Computed values

Calculations on GaN(10-10) + 12.2 H/nm² (adsorbed on the bare surface) (A = 0.99 nm² per surface cell) with r2SCAN+rVV10 (remark: from a provisional projection) yield a mean ICOHP of the intact back bonds to Ga before the modification (surface N bonded to 1 H of the added atoms) of -7.05 eV and a mean ICOHP of the intact back bonds to Ga after the modification (surface N bonded to 1 H of the added atoms) of -5.49 eV.